Computed values

interstitial N at the Σ3 (112)[1-10] symmetric tilt grain boundary in NiAl with the CsCl structure, most energetically favourable site, 1 impurity atom per 0.80 nm² / r2SCAN / shortest N-Ni distance from the solute: 1.89 Å / shortest N-Al distance from the solute: 1.90 Å / Bader charge of the N solute: -2.33 e / Voronoi volume of the N solute: 7.4 Å³